Simulation summary

Formula; Symmetry; Theory; Remark; Mixing enthalpy with respect to P63/mmc GaSe and P63/mmc GaS [meV atom⁻¹]
Ga8Se3S5; Cm, #8; HSE06+D3(BJ); doubtful: it includes the strain energy of another functional's geometry; 6.282